Calculated properties

formula; system; theory; ΔEf [eV]
InSb5Se4Te5; neutral In-on-Te antisite (site 3 of 5) in a sheet, 30-atom cell, from the pure elements; PET-OMAD-S+D3(BJ) (machine-learned potential); 1.26